Task: estimate the transition-state theory on optB88-vdW//r2SCAN+rVV10 (no better than guessing on published processes) result for the initial uptake of tricarbonyl(trimethylenemethane)ruthenium after the inhibitor aniline (100 Pa; a layer with a one-molecule gap in each cell wherever it stays) on Cu2O(100) with 5.6 bridging OH per nm² (a model of copper's native oxide) versus amorphous SiO2 with 4.1 OH per nm² (precursor at 10 Pa) (remark: r2SCAN+rVV10 missed its lab check on sticking probabilities; first steps on ideal surfaces, not a film's selectivity; one patch of a glass that a learned potential made; the limits are for a further step that takes 1 s or no time; the reference surface relaxed to a lower form; the slab has a lower form; this approach missed its lab check on selectivity; uptake on oxidised Cu is rough).
Answer: lower limit of log10 of the uptake rate on oxidised Cu over that on SiO₂ at 250 °C -11.9, lower limit of log10 of the uptake rate on oxidised Cu over that on SiO₂ at 350 °C -9.9, upper end of the estimated range of log10 of the oxidized Cu to SiO₂ uptake rate ratio at 250 °C -9.7 and upper end of the estimated range of log10 of the oxidized Cu to SiO₂ uptake rate ratio at 350 °C -6.0